4H-SiC, pair made of a Ga dopant on a Si site and a B dopant on a Si site, energetically preferred configuration in each charge state; HSE06 (remark: the pair may not be bound; not checked against measurements); relaxation volume in charge state -2 with the Fermi level at the valence band maximum: -1.4 Å3; relaxation volume (charge state -2, electron reservoir at the CBM): -2.2 Å3; formation energy shift per percent of tensile biaxial (001) strain, q = -2, at EF = EV: 103 meV/%; minimum ∂E_form/∂ε over orientations, uniaxial tension along [100] with lateral relaxation, charge state -2, Fermi level at Ev: 35 meV/%; max ∂E_form/∂ε for [100] uniaxial stress, tension positive, maximum taken over orientations, charge state q = -2, εF = VBM: 46 meV/%
wurtzite AlN (space group P63mc), pair made of a N vacancy and a Sc dopant on an Al site, energetically preferred configuration in each charge state; HSE06 (remark: not checked against measurements); relaxation volume in charge state -1 with the Fermi level at the valence band maximum: 6.1 Å3; relaxation volume (charge state -1, electron reservoir at the CBM): -0.9 Å3; formation energy shift per percent of tensile biaxial (001) strain, q = -1, at EF = EV: -234 meV/%; minimum ∂E_form/∂ε over orientations, uniaxial tension along [100] with lateral relaxation, charge state -1, Fermi level at Ev: -112 meV/%; max ∂E_form/∂ε for [100] uniaxial stress, tension positive, maximum taken over orientations, charge state q = -1, εF = VBM: -69 meV/%
HfO2 (space group Pca21), C on O's site next to Sr on Hf's site, in its lowest form at each charge; DD-r²SCAN (remark: not checked against measurements); relaxation volume in charge state -1 with the Fermi level at the valence band maximum: 16.6 Å3; relaxation volume (charge state -1, electron reservoir at the CBM): 14.8 Å3
alpha-GaN, pair made of a Cd dopant on a Ga site and a Cd dopant on a Ga site, energetically preferred configuration in each charge state; HSE06 (remark: not checked against measurements); relaxation volume in charge state -1 with the Fermi level at the valence band maximum: 16.9 Å3; relaxation volume (charge state -1, electron reservoir at the CBM): 10.8 Å3; formation energy shift per percent of tensile biaxial (001) strain, q = -1, at EF = EV: -337 meV/%; minimum ∂E_form/∂ε over orientations, uniaxial tension along [100] with lateral relaxation, charge state -1, Fermi level at Ev: -122 meV/%; max ∂E_form/∂ε for [100] uniaxial stress, tension positive, maximum taken over orientations, charge state q = -1, εF = VBM: -111 meV/%
theta-Al2O3, N interstitial defect, most stable configuration on the diffusion path; HSE06 (remark: a rival form or path lies close; not checked against measurements); relaxation volume in charge state -3 with the Fermi level at the valence band maximum: 16.1 Å3; relaxation volume (charge state -3, electron reservoir at the CBM): -5.8 Å3